Computed values

* zinc-blende GaAs [F-43m], As on Ga's site, in its lowest form at each charge: HSE06 formation energy relative to the unstrained crystal at -1.5% hydrostatic volume strain, charge +2, Fermi energy at the valence band edge 44 meV, formation energy relative to the unstrained crystal at +1.5% hydrostatic volume strain, charge +2, Fermi energy at the valence band edge -43 meV, change in defect formation energy at -2% biaxial strain in the (001) plane for charge state +2, with the Fermi level at the VBM 226 meV, change in defect formation energy at +2% biaxial strain in the (001) plane for charge state +2, with the Fermi level at the VBM 206 meV, strain-induced shift in formation energy for charge state q = +2 with E_F at the valence band maximum, uniaxial stress along [110], ε = -1% 134 meV, strain-induced shift in formation energy for charge state q = +2 with E_F at the valence band maximum, uniaxial stress along [110], ε = +1% 51 meV